* HfZr2Se6 (P-31m): rVV10 E_form -1.3 eV per atom
* Ga3Cs3Sb2AsH3 (R3): MS1 (remark: doubtful) harmonic mean of the directional hole effective masses 0.123 m₀
* CsRb2AsF6 (R3): DFT (r2SCAN) (remark: doubtful: two programs disagree under PBEsol) electron band mass 5.72 m₀
* AlCdSbSe (R3m), (0001) in-plane biaxial strain of -1%: DFT (r2SCAN) lowest optical phonon frequency at Γ (imaginary shown as negative) 44.15 cm⁻¹
* Cs4Ba3SrAs2Sb2 (Fmm2): DFT (PBEsol) electron band mass 0.25 m₀
* PtW (P-1): DFT (r2SCAN) lattice parameter a 2.742 angstrom, b-axis lattice constant 4.933 angstrom, lattice constant c 5.286 angstrom, density 20.46 g cm⁻³, ⟨dNN⟩ 2.705 angstrom
* RuV2Ta (F-43m): r²SCAN+rVV10 E_form -0.3 eV per atom
* Al2PAs (Pmc21), +1.5% uniaxial strain along [100]: DSH computed bandgap energy 2.4 eV
* IrPTe (Pca2_1): DFT (r2SCAN) average volume per atom 19 Å³ per atom
* Al4Se3SCl4 (P3m1): DFT-LDA E_form -1.3 eV per atom
* TiAu2 (P4/nmm): DFT (r2SCAN) computed bandgap energy 0.0 eV
* NiCrBaAs2 (I-4m2): DFT (PBEsol) density of electronic states g(E) within roughly 0.2 eV on either side of the Fermi level 0.523 states/eV per atom, spin polarization near EF 52.02 %, Voigt–Reuss–Hill shear modulus 42.13 GPa, E_Hill 106.0 GPa, elastic modulus C11 135.9 GPa, elastic modulus C12 39.97 GPa
* Hg2CdMgSe4 (I-42m): DFT (r2SCAN) harmonic mean of the directional hole effective masses 0.191 m₀
* A15 IrNb3: DFT (r2SCAN) lattice parameter a 5.147 angstrom, density 11.47 g cm⁻³, ⟨dNN⟩ 2.649 angstrom, avg. distance from Ir to its 12 NNs 2.877 angstrom [experiment: a = 5.139 Å (A15), density 11.52 g/cm³]
* TiGaAl2 (I4/mmm): hybrid DFT (HSE06) density of electronic states g(E) within roughly 0.2 eV on either side of the Fermi level 0.291 states/eV per atom, average electron speed at the Fermi level 7.051 10⁵ m/s, Voigt–Reuss–Hill shear modulus 91.83 GPa, E_Hill 217.5 GPa, elastic modulus C11 211.1 GPa, elastic modulus C12 101.2 GPa
* InZnTi4N2 (P-6m2), -1% [1-100] uniaxial strain: DFT (PBEsol) computed bandgap energy 0.0 eV